formula & case & theory & remark & ¹⁷O QCC (C_Q) [MHz] \\
\hline
amorphous InGaZnO4 & O atom (bonded to 2 Ga and 1 Zn; 3.54 Å from the defect) at an O vacancy (charge 0; the missing O was bonded to 1 In and 3 Zn; nearest metals Zn at 1.6 Å, Zn at 1.8 Å, In at 1.9 Å, Zn at 2.5 Å and Ga at 3.3 Å) & LAK on r2SCAN geometries & such values missed their lab check; a learned potential made the glass & 4.55 \\